First-principles data

Formula & Case & Theory & Remark & ¹⁷O QCC (C_Q) [MHz] & Quadrupolar asymmetry \\
\hline
amorphous InGaZnO4 (cooled at 270 K/ps) & O atom (bonded to 1 Ga and 2 Zn; 3.01 Å from the defect) at an O vacancy (charge +2; the missing O was bonded to 1 Ga and 2 Zn; nearest metals Zn at 2.2 Å, Zn at 2.4 Å, Ga at 2.5 Å, Ga at 2.7 Å and Ga at 2.7 Å) & r²SCAN & such values missed their lab check; a learned potential made the glass; includes a lasting rearrangement of the glass & 5.45 & 0.28 \\